First-principles data

[MACE-MPA-0 (machine-learned potential)] CuAgRuTa (No. 47) (remark: without LO-TO splitting): highest zone-center phonon frequency = 199 cm-1
[HSE06] Nb₂CaSrB₈ (No. 71): formation energy = -0.5 eV/atom
[PET-OMat-S (machine-learned potential)] Hg6S2Se3Te (P3m1): formation energy = -0.1 eV/atom
[rev-vdW-DF2] Hf2VNbN4 (P3m1), on the lattice of Hf2TaNbN4: density of states within about 0.2 eV of the Fermi level = 0.401 states/eV per atom